thermal ALD of CoSi2 on Si-terminated CoSi2(111) from Co(tmeda)Cl2, then SiCl4, then H2 (doses: 10 Pa for 2 s then 100 Pa for 10 s then 100 Pa for 10 s, with 5 s purges, tmeda: tetramethylethylenediamine) was studied in a mean-field microkinetic model on RPBE//rev-vdW-DF2 (worse than guessing on published processes) (remark: this model missed its lab check; growth from the precursor alone may be false; the precursor already loosens a ligand as it lands; the model has no sink for the precursor's carbon, so any that stays limits growth; some by-products' volatility is assumed; saturation is unsure, as dense layers rebuild the surface; no growth of CoSi2; that may be false, as this functional puts deposition too far uphill), where its net Co growth per cycle at 100 °C equals 0.00 atoms/nm², its net Si growth per cycle at 100 °C equals 0.00 atoms/nm², its net Co growth per cycle at 200 °C equals 0.00 atoms/nm², its net Si growth per cycle at 200 °C equals 0.00 atoms/nm², its net Co growth per cycle at 300 °C equals 0.00 atoms/nm² and its net Si growth per cycle at 300 °C equals 0.00 atoms/nm².

thermal ALD of CoSi on Co/Si-terminated CoSi(100) from Co(CO)3(NO), then SiHCl3, then H2 (doses: 10 Pa for 2 s then 100 Pa for 10 s then 100 Pa for 10 s, with 5 s purges) was studied in a mean-field microkinetic model on rev-vdW-DF2 (worse than guessing on published processes) (remark: this model missed its lab check; growth from the precursor alone may be false; the model has no sink for the precursor's carbon, so any that stays limits growth; saturation is unsure, as dense layers rebuild the surface; unlimited, CVD-like growth from an endless supply of gas, off the film's composition, with solid SiO2 favoured), where its net Co growth per cycle at 300 °C equals 34 atoms/nm², its net Si growth per cycle at 300 °C equals 3.1 atoms/nm², its net Co growth per cycle at 400 °C equals 30 atoms/nm² and its net Si growth per cycle at 400 °C equals 1.1 atoms/nm².